C54 TiSi2 (space group Fddd), +1.2% uniaxial strain along [010] / PBE / longest distance from Si to its first shell of neighbours: 2.819 Å / mean transverse strain: -0.076 %
Ni2GeSi (space group P21/m), +2.4% biaxial strain in the (001) plane / PBEsol / longest distance from Si to its first shell of neighbours: 2.426 Å / strain normal to the (001) plane: -2.634 %
SiO₂ (silica) (space group Cc), -3.6% uniaxial strain parallel to [010] / r²SCAN / longest distance from Si to its first shell of neighbours: 1.617 Å / mean transverse strain: -0.409 %
ordered TiSi₀.₈₇₅Ge₀.₁₂₅ (space group P2/m), +1.2% uniaxial strain parallel to [100] / PBE / longest distance from Si to its first shell of neighbours: 2.976 Å / mean transverse strain: -0.324 %